DFT results

compound  symmetry  functional  result
ReRb₂I₄Br₂  #12  HSE06  calculated band gap 2.27 eV
Pd₆NiFe  #123  r2SCAN  on-site magnetic moment m_Fe 3.54 Bohr magnetons; on-site magnetic moment m_Ni 1.14 Bohr magnetons